Computed values

With PBEsol, we obtain for Al1 Cu3 S4 (space group I4̄2m, tetragonal) an enthalpy of formation of -0.5 eV/atom.

Calculations on Pt2PdNi3 (space group P3m1) with EAM (force field) yield a G_Hill of 56.82 GPa, a VRH-averaged elastic modulus E of 154.2 GPa, a C11 of 269.2 GPa, a C12 of 144.5 GPa, a C13 of 126.1 GPa and a C33 of 281.0 GPa.